Q: What does r2SCAN+rVV10 give for Ag2Cu2MgCdSi2Te8 (P1)?
A: The compression modulus is 50 GPa.

Task: estimate the DFT-r2SCAN result for monoclinic BaC12O6Ti15 (#12).
Answer: compression modulus 162 GPa